Compound	Symmetry	Case	Theory	Remark	Result
SrCuAs	-	(11-20) film, ~8 Å thick, indexed on the ordered crystal's axes, outermost As replaced by P	r2SCAN	-	EA 2.6 eV
ordered Mg₀.₅Zn₀.₅WO₄	P2	-	HSE06	-	density 7.346 g/cm³; average nearest-neighbor distance 1.871 Å; average distance d_avg from Zn to the 6 nearest atoms 2.122 Å; average distance d_avg from Mg to the 6 nearest atoms 2.103 Å
Ni3Zn3Ga	R-3m	-	r2SCAN	-	theoretical band gap 0.0 eV
ordered Sn₀.₅Ge₀.₅Se₂	P1	-	PBEsol	doubtful: the cell and its end members may not have kept one structure	mixing energy relative to GeSe₂ and SnSe₂ in the Fdd2 structure 3.601 meV per atom
LaIr2In2	I4/mmm	(100) surface, 6.4 Å film	HSEsol+SOC	-	work function Φ 4.1 eV
ordered Cd₀.₇₅Hg₀.₂₅Te	Pmm2	neutral point defect V_{Te} (next to 2 Cd and 2 Hg), 32-site supercell, all Δμ = 0 relative to the elemental phases	PBEsol+D3	-	E_f 2.2 eV
ordered AlTa₀.₅Nb₀.₅O₄	P2	-	MACE-MPA-0+D3(BJ) (machine-learned potential)	-	cell volume per atom 10 Å³ per atom
(101̄0)-oriented Mg₂Ir₃Sb surface	P3̄m1	d_slab = 7.7 Å	r2SCAN	-	work function Φ 4.2 eV
(010)-oriented ordered In₀.₂₅Al₀.₇₅As₀.₇₅Sb₀.₂₅ surface	Cm	d_slab = 8.3 Å	HSE06	-	specific surface energy 0.6 J/m²
(100)-oriented AuIn₃ surface	Pmmn	d_slab = 10.4 Å	r²SCAN+D3(BJ)-ATM+SOC	-	work function Φ 4.0 eV
In6GaSn2	C2/m	-	HISS	-	average DOS within approximately ±0.4 eV of the Fermi level 0.390 states/eV per atom
Bi₅SbS₃Te₆	Cm	sheet, 2 layers thick	r²SCAN+D3(BJ)+SOC	-	energy of cleavage 0.3 J/m²
AlGaS₂Se	Cc	-	PET-OMat-S (machine-learned potential)	-	polycrystalline shear modulus in the Voigt-Reuss-Hill approximation 18.81 GPa; VRH Young's modulus 45.72 GPa; highest Γ-point phonon frequency of the simulation cell 449.7 cm^-1; mixing energy relative to Ga₂S₂Se and Al₂S₂Se in the I41md structure 1.220 meV per atom; Hill-averaged Poisson ratio 0.216; longitudinal acoustic velocity (polycrystalline average) 4.076 km s⁻¹
Hf₅ZrFeSn₂	Amm2	-	PET-OMat-S (machine-learned potential)	-	ΔHf -0.3 eV atom⁻¹
TiV₂Ir	F4̄3m	-	PBEsol	-	ΔHf -0.5 eV atom⁻¹
PdNi2Ge4	R-3m	neutral Ge vacancy (6-fold site), 28-atom cell	r2SCAN	-	average DOS within approximately ±0.4 eV of the Fermi level 0.359 states/eV per atom
Ta₃Ru₄Cu	Pmmm	-	r²SCAN+D3(BJ)-ATM	-	average DOS within approximately ±0.4 eV of the Fermi level 0.385 states/eV per atom
ordered Ba₁.₅Sr₀.₅Bi₂O₅	Pmc2₁	-	r2SCAN	-	cell volume per atom 21 Å³ per atom
NaSr₂LaS₄	P2/m	neutral point defect V_{S} (next to 2 La, 1 Na and 3 Sr), cell size N_atoms = 32	r2SCAN	doubtful	total spin moment ms of the cell 0.109 μB; highest spin magnetic moment among all atomic sites 0.021 μB
MgRuRhSi	F-43m	(110) surface, 10.5 Å film	HSE06	-	work function Φ 4.3 eV
Nb3Ni5Sb5	C2	neutral Nb interstitial, 26-atom cell, from the pure elements	PBEsol	-	E_f 0.9 eV
Sc₄CBiPb	Cmcm	-	PET-OMat-S (machine-learned potential)	-	polycrystalline shear modulus in the Voigt-Reuss-Hill approximation 39.45 GPa; VRH Young's modulus 99.83 GPa; highest Γ-point phonon frequency of the simulation cell 541.1 cm^-1; mixing energy relative to Sc₄CPb₂ and Sc₄CBi₂ in the I4/mmm structure -8.205 meV per atom; Hill-averaged Poisson ratio 0.265; longitudinal acoustic velocity (polycrystalline average) 4.346 km s⁻¹
ordered Cd₀.₆₂₅Hg₀.₃₇₅Se₀.₇₅Te₀.₂₅	P1	-	HLE16	-	theoretical max. energy gap near EF 0.799 eV; theoretical gap between the highest occupied and lowest unoccupied levels 0.799 eV
NaCl-type HfC	-	point defect Li_{Hf}, 1 out of 16	r2SCAN	-	lattice parameter a 4.638 Å; average distance from the impurity site to the 6 nearest atoms 2.397 Å; change in average atomic volume -0.193 %
Ti2AsPSe8	C2/m	-	r²SCAN+D3(BJ)	-	average DOS within approximately ±0.4 eV of the Fermi level 0.356 states/eV per atom; mixing energy relative to TiAsSe₄ and TiPSe₄ in the P2/m structure 1.722 meV per atom
(100)-oriented Pb₃CdS₄ surface	Imm2	d_slab = 4.1 Å	r2SCAN	-	EA 2.7 eV
ordered Hf₀.₈Zr₀.₂S₂	P3̄m1	neutral point defect V_{S} (site 2 of 5), 60-site supercell, all Δμ = 0 relative to the elemental phases	r²SCAN+D3(BJ)	-	E_f 4.7 eV
W₂VMoS₂Te₅Se	P1	-	r²SCAN+D3(BJ)	-	density 7.740 g/cm³; average nearest-neighbor distance 2.515 Å; lattice parameter a 6.840 Å; b 6.844 Å; unit-cell edge length c 7.843 Å; average distance d_avg from Mo to the 6 nearest atoms 2.629 Å
FeAlGe	I4mm	As substituting for Ge, 1 in 9	PET-OMat-S (machine-learned potential)	-	substitution energy E_sub 0.3 eV
CaZn₂TeO₆	R3	-	HSE06	-	lattice parameter a 5.331 Å; unit-cell edge length c 14.43 Å
CoTi2Ge2	P4/mbm	-	r2SCAN	-	average DOS within approximately ±0.2 eV of the Fermi level 0.523 states/eV per atom
Y4CTe2	C2/m	(001) surface, 7.3 Å film	HSE06	doubtful: the average over energy may be far from the value at the Fermi level itself, and can even change the other way	average DOS within approximately ±0.2 eV of the Fermi level 0.478 states/eV per atom